Simulation summary

| crystal | symmetry | theory | formation energy [eV per atom] |
|---|---|---|---|
| Ga$_{2}$Cu$_{4}$MnTi | P4/mmm | r2SCAN | -0.19 |
| Sn$_{2}$Ru$_{3}$Sc | P$\bar{3}$m1 | r2SCAN | -0.45 |
| Ca4MgF10 | I4/m | r2SCAN | -4.11 |
| CsCl-type RhMn | - | r2SCAN | -0.42 |
| Au$_{3}$Y$_{3}$Sb$_{4}$ | I$\bar{4}$3d | r2SCAN | -0.93 |
| TlNbOCl4 | C2 | r2SCAN+rVV10 | -1.80 |
| SnMgRb$_{2}$ | Cmcm | r2SCAN | -0.23 |
| SnNiPt$_{2}$ | P4/mmm | r2SCAN | -0.35 |
| USr$_{2}$Li$_{3}$Se$_{6}$ | C2/m | r2SCAN+rVV10 | -1.71 |
| Al$_{3}$TiHf$_{12}$ | P4/mmm | r2SCAN | -0.16 |
| C$_{12}$H$_{8}$N$_{4}$O$_{9}$ | P$\bar{1}$ | r2SCAN+rVV10 | -0.26 |
| V(CO3)2 | C2/c | r2SCAN+U | -1.72 |